DFT results

r²SCAN on HSE06 geometries run on boron nitride [F-43m], Si substitutional on B paired with the B vacancy, charge +1, spin 3/2, about Cs symmetry, nucleus: B with 4 N at 1.52 to 1.57 Å, 4.13 Å from the atom with the most spin, mean of 2 alike (remark: in a test radical the isotropic part was over 25% off the all-electron value) finished: ¹¹B Fermi contact term A_iso = -7.69 MHz, axial part b of the boron-11 hyperfine tensor (where A∥ = a + 2b) = 1.05 MHz